DFT results

| crystal | space group | system | theory | remark | result |
|---|---|---|---|---|---|
| In2AlBSb4 | P1 | neutral In-on-Al antisite, 32-atom cell | HSE | - | DOS within ~0.4 eV of EF 0.038 states/eV per atom |
| Mn4CrSe8 | R-3m | neutral Se vacancy (3-fold site), 26-atom cell | r²SCAN | - | DOS within ~0.4 eV of EF 0.300 states/eV per atom; spin polarization near the Fermi level 72.40 %; total magnetization of the cell 37.97 μB; largest single-site spin moment (m_max) 4.188 μB |
| SnPd2Ca | - | thin (001)-oriented layer, about 11 Å thick (on the ordered crystal's own axes), with Mg for the outermost Ca | DFT-LDA | - | work function 4.2 eV |
| triclinic AgAu2Pd4 | No. 1 | neutral Au vacancy (next to 3 Ag, 1 Au and 8 Pd), 28-atom cell, from the pure elements | GGA-PBEsol | - | E_form 1.7 eV |
| SnTi2Hf2S10 | - | S-site As (next to 1 Sn and 2 Ti) in a sheet, 1 in 30 | HSE | doubtful | ΔE_sub 2.7 eV |
| monoclinic CrAgSrTe3 | No. 11 | - | r2SCAN+rVV10 | - | net magnetic moment μ 0.5 μB/atom |
| NaCrF6 | Fm-3m | (001) surface, 8.1 Å film | HSE | - | conduction band minimum below the vacuum level 7.3 eV |
| monoclinic W3Ta2S10 | No. 8 | - | HSE06+D3(BJ) | doubtful: it includes the strain energy of another functional's geometry | formation enthalpy -1.1 eV atom⁻¹ |
| Ga5Al3N7P | P3m1 | Fe substituting for Ga (site 2 of 5), 6.67% Fe | r²SCAN | - | unit-cell edge length a 3.225 Å; lattice parameter c 21.31 Å; ⟨d⟩ from the doped site to its 4 NNs 2.025 Å; relative change in volume per atom -0.285 % |
| Ti2Ag | I4/mmm | Y substituting for Ag, 1 in 9 | GGA-PBEsol | - | ΔE_sub 1.3 eV |
| tetragonal Bi2O2ClBr | No. 99 | ultrathin sheet, 2 layers | r2SCAN+D3(BJ) | doubtful | E_vac − E_VBM 7.5 eV |
| NiV2S4 | C2/m | - | r²SCAN | - | formation enthalpy -1.0 eV atom⁻¹ |
| Ruddlesden-Popper TiSr2O4 | - | (001) face, 18.8 Å film | rigid-ion Morse (force field) | - | surface energy σ 0.7 J/m2 |
| hexagonal ZrO | - | (10-11) face, 10.4 Å film | HSE12 | - | DOS within ~0.2 eV of EF 0.115 states/eV per atom |
| TaNbNi | Fddd | (010) surface, 6.3 Å film | HSE | - | DOS within ~0.2 eV of EF 0.782 states/eV per atom |
| Zr3Co2In3 | P31m | neutral In-on-Co antisite, 24-atom cell | HSEsol | - | DOS within ~0.4 eV of EF 0.373 states/eV per atom |
| monoclinic Si3Ge2Sn | No. 8 | (010) face, 4.0 Å film, hydrogen-capped | sX-LDA | - | calculated bandgap energy 2.3 eV |
| MnNaSi2O6 pyroxene | - | neutral O vacancy (site 1 of 3), 40-atom cell | GGA-PBEsol | - | total magnetization of the cell 16 μB; largest single-site spin moment (m_max) 3.531 μB |
| MgLaNi4 | F-43m | neutral La vacancy, 24-atom cell, from the pure elements | PET-OMat-S (machine-learned potential) | - | E_form 2.6 eV |
| monoclinic Al2Ga3In3P8 | No. 6 | neutral P vacancy (site 5 of 8), 32-atom cell | GGA-PBEsol | doubtful: the moment doesn't fit the electron count, so bands are partly filled on this k-mesh | total magnetization of the cell 0.667 μB; largest single-site spin moment (m_max) 0.056 μB |
| trigonal Sn2Ge2SSe7 | No. 156 | neutral S-on-Se antisite defect (site 4 of 7), 36-atom cell | r2SCAN+D3(BJ) | - | calculated energy gap between occupied and unoccupied states 0.186 eV |
| hexagonal CoMn3 | No. 194 | (0001) face, 7.8 Å film | LDA (VWN) | - | DOS within ~0.2 eV of EF 1.334 states/eV per atom |
| triclinic GaAlZn2Ag2Se6 | No. 1 | - | HSE | - | bulk modulus K 57 GPa |
| AgSnSb | P3m1 | - | r2SCAN+rVV10 | - | DOS within ~0.4 eV of EF 0.411 states/eV per atom |